Computed values

| compound | symmetry | functional | theoretical band gap [eV] | measured |
|---|---|---|---|---|
| tristrontium aluminate | R3 | HSE06 hybrid DFT | 5.07 | Sr3Al2O6 (Pa-3): band gap = 6.3 eV |
| NaPd3B | Pm-3m | r2SCAN meta-GGA | 0.00 | - |
| Sr3ZrSn12O16 | P1 | HSE06 hybrid DFT | 0.53 | - |
| Sr8Cr7MoO32 | P1 | evGW0 | 5.83 | - |